| Formula | Space group | System | Theory | Calculated bandgap [eV] |
|---|---|---|---|---|
| Al5As2Sb3 | Cm | (010) surface, 8.4 Å film | DFT-HSE06 | 1.44 |
| NiPS | P21/c | (001) surface, 10.9 Å film | DFT-HSE06 | 0.00 |